Crystal, System, Theory, Remark, Result
H₃PO₄-assisted hydrolysis of the Si–O bond in Si(OH)₃-OHf(OH)₃ (hafnium silicate cluster model) in aqueous solution, "3 additional explicit H₂O, etchant at 1 mol L⁻¹, associative reaction path", B3LYP-D4/C-PCM, "this method missed its lab check; the metal has fewer neighbors than in many solids, so may react far more easily than its film; the metal may hold too few waters; forms with a further bridge, which can be much lower, were left out", free energy difference at 25 °C between the two points that fix the ωB97M-V barrier (upper minus lower) 92.0 kJ mol⁻¹
S at the Σ5 (310)[001] symmetric tilt grain boundary in fcc Ag, "substituting for Ag 1.3 Å from the boundary plane, one solute atom per 1.07 nm²", r2SCAN, this method missed its lab check, "dopant or impurity segregation energy, bulk Ag substitutional site as zero (negative if trapped) -0.56 eV"
an O vacancy in a stack of monoclinic HfO2(010) between W(110) electrodes, "1.3 Å from the electrode's outer plane at interface 2, at a site bonded to 1 Hf + 3 W, 9.4×10¹³ per cm²", LAK, one site in one model, Bader electrons gained by the electrode from the defect 1.01
6-atom platinum nucleus on the clean ZrN(100) surface, most stable isomer lying flat on the surface, r2SCAN+rVV10, -, "minimum Pt–Pt distance within the cluster 2.59 Å; d_min to surface Zr 2.54 Å; cluster net charge from Bader analysis -3.83 e; net spin magnetisation of the cluster by Hirshfeld partitioning 0.0 μ_B; E_adh (vs. isolated cluster at its as-adsorbed geometry, positive if bound) 18.24 eV"